Calculated properties

cobalt (0001) substrate carrying an adsorbed layer of atomic silicon, in-plane cell area 0.85 nm²; optB88-vdW//rev-vdW-DF2 (remark: not checked against measurements; at best metastable in rev-vdW-DF2); E_f per adsorbate at 16.5 nm⁻² (average, referenced to SiH₄(g) and H₂(g)): -0.45 eV
pristine monoclinic HfO₂(-111), reaction Hf* + CF3COOH(g) → Hf(CF3COO)* + H* (on O) at a top Hf atom (originally bonded to 6 O), surface area of 1.31 nm² per cell; RPBE//r²SCAN+rVV10 (remark: not checked against measurements); energy of reaction for ligand uptake: -1.67 eV
inward migration of H at the Si-terminated t-MoSi₂(112) surface, most weakly bound H adatom at a coverage of 9.7 atoms/nm² (8 per cell), the rest remaining adsorbed, from its most stable surface site to its most stable subsurface site within 2.15 Å of the surface; r²SCAN+rVV10 on rescaled rev-vdW-DF2 geometries (remark: not checked against measurements); effective barrier for the overall process, ZPE not included: 1.60 eV
wurtzite GaN containing 41.7 at.% indium relative to total cations, σ = 0, monodomain, single SQS configuration, Ga₂₈In₂₀N₄₈; GGA-PBEsol (remark: not checked against measurements); elastic stiffness C11: 275 GPa; elastic stiffness C12: 117 GPa; elastic stiffness C13: 93 GPa; elastic stiffness C33: 299 GPa; elastic stiffness C44: 69 GPa
AlN(0001) with 3/4 ML of F (1 ML = one per top-layer Al atom), surface Al atom (bonded to F and 3 N; 1.7 Å below the surface's top heavy atom; one of 3 alike); r²SCAN ΔSCF on r²SCAN+rVV10 geometries (remark: its lab check passed, but had no case like this; the slab has an unscreened polarization field; the slab's own field lowers the top's lines by roughly 0.55 eV against the substrate's); Al 2p3/2 CLS relative to the substrate component: 0.04 eV; Al 2p3/2 initial-state shift vs. the substrate line: -0.39 eV
Si₂N₂O (Cmc2₁), Cu(Si) defect, charge +1, spin 2, about C1 symmetry, nucleus: Si with 1 O at 1.61 Å and 3 N at 1.71 to 1.74 Å, 3.19 Å from the atom with the most spin; PBEsol on HSE06 geometries; site spin magnetisation (Voronoi-cell integration): 0.004 electrons
N on O's site in amorphous In-Ga-Zn oxide (In:Ga:Zn = 1:3:2), at an O site originally bonded to Ga at 1.86 Å, Ga at 1.89 Å, In at 2.19 Å; DD-PBE0 (remark: a learned potential made the glass; not checked against measurements, and a related check on crystals missed; one site in one model); O vacancy filling energy relative to ½N₂ (q = 0 empty, q = -1 filled, EF at the CBM, negative if exothermic): -1.15 eV; O vacancy filling energy relative to ½N₂ (q = +2 empty, q = -1 filled, EF at the CBM, negative if exothermic): -3.06 eV
the gas-phase reaction WF6 + cyclo[NHSiH2NHSiH2] → W(cyclo[NSiH2NHSiH2])F5 + HF, second reactant: a molecular model of a silazane ring of two Si; surface modeled: silicon nitride; ωB97M-V//ωB97X-D3(BJ) (remark: not checked against measurements; a structure keeps a stray imaginary mode); enthalpy of the singlet transition state relative to the separated reactants at 298 K: 81.2 kJ mol⁻¹
BPSG dielectric containing three boron and two phosphorus atoms per 14 silicon atoms (represented by Si₂₈B₆P₄O₇₅), reaction P-O + H2O → P-OH + H-O of one molecule with one P-O bond, lowest-lying among such bonds considered; PBE0-D3(BJ) on r²SCAN+rVV10 geometries (remark: barely checked against measurements; the glass is a bond-switching model; probably about 0.2 eV too low, to judge by coupled cluster on molecules; a higher saddle may lie on the way; the H passes by way of another atom); transition-state energy relative to the gas-phase molecule and pristine glass: 0.78 eV
unsupported 5-cation-layer Hf₀.₅Zr₀.₅O₂ (010) slab cleaved from the monoclinic P21/c phase, alternating Hf and Zr planes, bare surfaces; LDA on r²SCAN+rVV10 geometries (remark: not checked against measurements; it may have no barrier to the lower form; only metastable); surface energy γ (mean of both faces): 1.99 J m⁻²; ΔE vs. bulk monoclinic (P21/c): 658.6 meV per cation; magnitude of the vacuum-level offset between the two faces: 0.17 eV
clean, distorted cubic TaN(100) surface, surface Ta atom (bonded to 5 N, and to O of the adsorbate; level with the adsorbate-free surface's top heavy atom; one of 2 alike) beside reacted O2 (split into 2 × O (on Ta)), surface coverage 0.65 nm⁻²; RPBE ΔSCF on r²SCAN+rVV10 geometries (remark: its lab check passed, but had no case like this; the thin slab distorts; the surface is metastable, as it has a lower form; the slab is probably too thin, so it may be 0.4 eV off; other products may be lower); Ta 4f7/2 CLS relative to the substrate component: 0.39 eV
otherwise H-covered Si(001) with a (2×1) reconstruction, reaction Cl* + H* → HCl(g) (recombinative desorption) with one atom from each of two neighbouring top atoms that aren't dimerised (GeH-Cl and GeH-H), A = 2.36 nm² per surface cell; transition-state theory on ωB97M-V//r²SCAN+rVV10 with a CCSD(T) cluster correction (remark: r2SCAN+rVV10 missed its lab check on barriers; a higher saddle may lie on the way; a lower path may exist; the surface rearranged as it relaxed); log10[k(400 °C)/s⁻¹]: -1.2; log10[k(600 °C)/s⁻¹]: 2.1; log10[k(800 °C)/s⁻¹]: 4.1; log10[k(1000 °C)/s⁻¹]: 5.5